First-principles data

| Crystal | System | Method | Remark | Result |
|---|---|---|---|---|
| zincblende Ga₀.₇₅Sc₀.₂₅N with 16.7% In cation substitution | zero pressure, one Ga₂₈Sc₁₂In₈N₄₈ SQS | r²SCAN+rVV10 | - | unit-cell volume per cation site 25.35 Å3 |
| polar Pca2₁ HfO₂ with anion-site N at 6.25% and charge-compensating O vacancies at 3.12% of the O sites | σ = 0, Hf₃₂O₅₈N₄ cell, lowest unconstrained +P → −P path found for 32 f.u. | r²SCAN+rVV10 | - | V_TS per cation 33.04 Å3; theoretical VBM–CBM gap (at the transition state) 4.00 eV |
| Sc-substituted wurtzite GaN (12.5% cation-site substitution) | zero pressure, one Ga₄₂Sc₆N₄₈ SQS | r²SCAN+rVV10 | - | unit-cell volume per cation site 23.31 Å3; c/a axial ratio 1.613; mean dimensionless internal parameter, u 0.3792 |
| ferroelectric orthorhombic phase of HfO₂ with 75% Zr on cation sites, the dopants filling neighbouring cation layers perpendicular to [100] one after another | Zr₂₄Hf₈O₆₄ periodic cell, no epitaxial constraint, relaxed lattice | r²SCAN+rVV10 | - | unit-cell volume per cation site 33.69 Å3; ⟨δ_polar⟩ of the anions from fluorite sites 0.289 Å |
| La–Si co-doped polar o-phase Hf₀.₅Zr₀.₅O₂ (Pca2_1) with La on 12.5% and Si on 6.25% of cation sites, compensated by vacancies on 3.12% of O sites | zero pressure, one Hf₁₃Zr₁₃La₄Si₂O₆₂ SQS | r²SCAN+rVV10 | - | unit-cell volume per cation site 35.03 Å3; ⟨δ_polar⟩ of the anions from fluorite sites 0.220 Å |
| Sc,H-codoped t-HfO₂ (P42/nmc) with 3.12% Sc on the cation sublattice and 1.56% H on the anion sublattice | zero pressure, one Hf₃₁ScO₆₃H SQS | r²SCAN+rVV10 | - | unit-cell volume per cation site 32.89 Å3 |
| Ge-doped tetragonal HfO₂ (P42/nmc) with 25% of the cation sites substituted | zero pressure, one Hf₂₄Ge₈O₆₄ SQS | r²SCAN+rVV10 | the tetragonal cell is distorted, and is tetragonal only on average | unit-cell volume per cation site 32.53 Å3 |
| polar orthorhombic (Pca21) Hf₀.₅Zr₀.₅O₂ with La on 6.25% of the cation sites and Ta on 6.25% of the cation sites | zero pressure, single Hf₁₄Zr₁₄La₂Ta₂O₆₄ SQS realization, uniform (no nucleation or domain walls) switching through the tetragonal phase | r²SCAN+rVV10 | - | V_TS per cation 34.22 Å3; theoretical VBM–CBM gap (at the transition state) 4.29 eV |
| rock salt Al0.67Sc0.33N with Gd on 12.5% of the cation sites | stress-free, one quasi-random Al26Sc16Gd6N48 cell | r²SCAN+rVV10 | - | unit-cell volume per cation site 20.99 Å3 |
| layered hexagonal phase of Zn₀.₆₇Mg₀.₃₃O with gallium on 12.5% of the cation sites and a compensating cation-vacancy concentration of 6.25% of those sites, constrained to stay flat | zero pressure, one Zn₂₃Mg₁₆Ga₆O₄₈ SQS | r²SCAN+rVV10 | - | unit-cell volume per cation site 21.92 Å3; c/a axial ratio 1.254 |
| La/Nb co-doped orthorhombic Pbcn HfO₂ with 6.25% La and 6.25% Nb on the cation sites | zero pressure, one Hf₂₈La₂Nb₂O₆₄ SQS | r²SCAN+rVV10 | - | unit-cell volume per cation site 36.57 Å3 |
| La-substituted wurtzite GaN (16.7% cation-site substitution) | no applied stress, one quasirandom Ga₄₀La₈N₄₈ supercell, single-domain homogeneous reversal by way of the h-BN-type structure | r²SCAN+rVV10 | - | V_TS per cation 25.73 Å3; axial ratio c/a at the transition state 1.467; theoretical VBM–CBM gap (at the transition state) 1.48 eV |